DFT results

We ran r²SCAN+rVV10 on Pnma Bi2S3(100) covered by R-3m Bi2Se3(0001) and found that its ideal work of separation is 0.250 J/m2, its shortest distance across the interface is 3.23 Å and its potential step due to the interface dipole is -0.00818 eV.
When P4/nmm PrSF(001) on a Pm-3m BaSnO3(100) substrate, lattice match 3 is calculated with r²SCAN+rVV10 with HSE06 band edges (remark: 4f levels left out), the ΔE_v (PrSF relative to BaSnO3) is 1.25 eV and the ΔE_c (PrSF relative to BaSnO3) is 0.738 eV.
We ran r²SCAN+rVV10 on Fm-3m Cu(110) covered by P-6m2 MoP(10-11), lattice match 4 and found that its ideal work of separation is 3.10 J/m2, its shortest distance across the interface is 2.27 Å and its work function difference (MoP minus Cu) is -0.295 eV.
We ran r²SCAN+rVV10 on P-6m2 NbN(10-11) on P63/mmc Hf(0001) and found that its ideal work of separation is 3.98 J/m2, its shortest distance across the interface is 2.28 Å and its work function difference (NbN minus Hf) is -1.04 eV.
We ran r²SCAN with hybrid band edges on the 4H-SiC–a-Ba2La2O5 interface (remark: a learned potential made the glass) and found that its hole barrier height is 1.44 eV.
When P-3m1 Ti2O(01-11) covered by I4/mmm Mn3Ga(112) is calculated with r²SCAN+rVV10, the ideal work of separation is 2.87 J/m2, the shortest distance across the interface is 2.51 Å and the work function difference (Mn3Ga minus Ti2O) is 1.08 eV.
We ran r²SCAN+rVV10 on I4/mmm Ba2HfS4(001) on Fd-3m Si(110), fit 2 and found that its ideal work of separation is 0.764 J/m2, its shortest distance across the interface is 2.21 Å and its potential step due to the interface dipole is -2.40 eV.
We ran r²SCAN+rVV10 on P3221 SiO2(10-10) covered by R-3m KTbS2(10-14) and found that its shortest distance across the interface is 2.10 Å and its potential step due to the interface dipole is -1.77 eV.
When P2/c Lu2WO6(101) covered by Pmc21 AlGaN2(100) [wurtzite (11-20)], lattice match 2 is calculated with r²SCAN+rVV10, the ideal work of separation is 3.09 J/m2, the shortest distance across the interface is 1.71 Å and the potential step due to the interface dipole is -1.45 eV.
We ran r²SCAN+rVV10 on Fm-3m CaF2(110) on Cmc21 Bi2GeO5(100) and found that its ideal work of separation is 0.620 J/m2, its shortest distance across the interface is 2.35 Å and its potential step due to the interface dipole is -1.88 eV.
When F-43m ZnSe(111)A covered by Fm-3m CaF2(111), lattice match 2 is calculated with r²SCAN+rVV10, the ideal work of separation is 0.737 J/m2, the shortest distance across the interface is 2.11 Å and the potential step due to the interface dipole is -0.864 eV.
We ran r²SCAN+rVV10 with HSE06 band edges on Fm-3m CaF2(110) on a P42/mnm Bi2MgO6(110) substrate and found that its ΔE_v (CaF2 relative to Bi2MgO6) is -1.96 eV and its ΔE_c (CaF2 relative to Bi2MgO6) is 6.46 eV.
We ran r²SCAN on LaNi on amorphous HfO2 (remark: a learned potential made the glass; this method failed a lab check: effective work function on HfO₂) and found that its gate electrode EWF is 3.25 eV.
We ran r²SCAN+rVV10 on Fm-3m CaF2(110) covered by Pnnm RuSb2(110), lattice match 3 and found that its ideal work of separation is 0.344 J/m2, its shortest distance across the interface is 2.37 Å and its potential step due to the interface dipole is 1.07 eV.
When Rb2Se2O7 [C2/c] is calculated with r²SCAN, the crystallographic density D_x is 3.66 g/cm³, the energy above the convex hull of competing phases is -30 meV/atom and the atomization energy per atom is 3.61 eV/atom.
When CuZn(110) on PbWO4(101) (scheelite structure) is calculated with r²SCAN+rVV10, the film–substrate separation is 2.31 Å.
When Fd-3m Si(100) on Fm-3m BaO(100), fit 2 is calculated with r²SCAN+rVV10, the ideal work of separation is 0.950 J/m2, the shortest distance across the interface is 1.64 Å and the potential step due to the interface dipole is 2.61 eV.
When Ga2GeO5 [No. 58] is calculated with r²SCAN, the V/N is 12.3 A^3/atom.
When La2CdO4 [No. 62] is calculated with r²SCAN, the crystallographic density D_x is 5.87 g/cm³, the energy above the convex hull of competing phases is 82 meV/atom and the atomization energy per atom is 5.81 eV/atom.
We ran r²SCAN on Ba3Mo2O9 [No. 167] and found that its magnetic moment is 0.00 Bohr magnetons per atom.
When Pa-3 RuS2(100) on Pnma SrZrO3(010) is calculated with r²SCAN+rVV10 with HSE06 band edges, the ΔE_v (RuS2 relative to SrZrO3) is 0.895 eV and the ΔE_c (RuS2 relative to SrZrO3) is -2.66 eV.
When the NaF(001)–Ag(111) interface is calculated with r²SCAN+rVV10, the film–substrate separation is 3.03 Å.
When Pm-3m KMgF3(100) covered by I-4 ZnGa2Se4(100) is calculated with r²SCAN+rVV10, the ideal work of separation is 0.163 J/m2, the shortest distance across the interface is 2.92 Å and the potential step due to the interface dipole is -0.323 eV.
We ran r²SCAN+rVV10 on P63/mmc Hf2S(10-10) covered by Im-3m Na(110), lattice match 4 and found that its ideal work of separation is 1.05 J/m2, its shortest distance across the interface is 2.76 Å and its work function difference (Na minus Hf2S) is -1.30 eV.
We ran r²SCAN+rVV10 on I4/mmm Bi2O2Te(103) covered by F-43m GaAs(110) and found that its ideal work of separation is 0.651 J/m2, its shortest distance across the interface is 1.93 Å and its potential step due to the interface dipole is 0.440 eV.
We ran r²SCAN+rVV10 on Fm-3m Au(111) on F-43m BeS(100), fit 2 and found that its shortest distance across the interface is 2.38 Å and its potential step due to the interface dipole is 0.120 eV.
When P63/mmc Na3As(10-10) covered by Fm-3m Ag(111), lattice match 2 is calculated with r²SCAN+rVV10, the shortest distance across the interface is 2.74 Å and the potential step due to the interface dipole is 2.29 eV.
When P4/nmm BiOCl(001) on a Cmcm Sr2Ta2O7(010) substrate is calculated with r²SCAN+rVV10 with HSE06 band edges, the ΔE_v (BiOCl relative to Sr2Ta2O7) is -0.530 eV and the ΔE_c (BiOCl relative to Sr2Ta2O7) is -1.52 eV.
When P63mc InN(10-10) covered by P63/mmc YCuO2(10-10) is calculated with r²SCAN+rVV10, the ideal work of separation is 1.33 J/m2, the shortest distance across the interface is 2.40 Å and the potential step due to the interface dipole is 0.131 eV.
We ran r²SCAN+rVV10 with HSE06 band edges on the BaSO4(100)–Ru(0001) interface and found that its Schottky barrier to the conduction band is 3.23 eV.
We ran r²SCAN+rVV10 with HSE06 band edges on I4/mmm La2O2Te(102) on a Fm-3m CaS(100) substrate and found that its ΔE_v (La2O2Te relative to CaS) is 1.22 eV and its ΔE_c (La2O2Te relative to CaS) is 0.444 eV.
We ran a dielectric-dependent hybrid + SOC on the junction between Y0.5Bi0.5ScO3 and KNb0.5Sb0.5O3, pseudomorphic on K0.5Ag0.5NbO3(001) and found that its ΔE_v (Y0.5Bi0.5ScO3 relative to KNb0.5Sb0.5O3) is 1.21 eV, its calculated E_g(Y0.5Bi0.5ScO3) is 4.19 eV and its calculated E_g(KNb0.5Sb0.5O3) is 4.63 eV.